DFT results

According to optB88-vdW, monoclinic PNO2F6 [C2/m] has a lowest optical phonon at the zone centre (negative if imaginary) of 51.63 cm⁻¹.
At the N12 level, trigonal Ga2NAs [P3m1] shows a lowest optical phonon at the zone centre (negative if imaginary) of 53.41 cm⁻¹.
According to PET-OMat-S (machine-learned potential), ReAlPb [I4mm] has a lowest optical phonon at the zone centre (negative if imaginary) of 94.68 cm⁻¹.
At the r²SCAN level, monoclinic B8P3As4Sb [Pm] shows a lowest optical phonon at the zone centre (negative if imaginary) of 108.1 cm⁻¹.